Calculated properties

## monoclinic Co₂Ni₃Pt₂ (C2/m)
DFT (r2SCAN) results
longitudinal wave speed c_L in a polycrystal: 5.101 km/s
polycrystalline shear wave velocity: 2.651 km/s
Debye temperature (elastic): 384.2 K

## AuTe2Cl (Cm), (010) surface, 8.0 Å film
DFT (PBEsol) results
IP: 5.5 eV

## tetragonal As₂CsRh₂(101) (I4/mmm), 3.8 Å film
DFT (r2SCAN) results
E_vac − E_F: 3.9 eV

## trigonal Fe₅Ge₃Mn (P-31m), molybdenum-on-manganese substitution (Mo_{Mn}) (8-fold site), 1 in 4
DFT (PBEsol) results
substitutional energy: 0.6 eV